DFT results

SiCl(ads) → Cl(ads) + Si(ads) on CoSi(100) (Co/Si termination) by rev-vdW-DF2 → transition-state Si–Cl bond length for the bond being broken 3.07 Å, imaginary frequency of the transition state (magnitude, rigid slab) 44 1/cm, net Bader charge of the adsorbate at the transition state -0.27 e, ZPVE correction to the forward barrier height -0.01 eV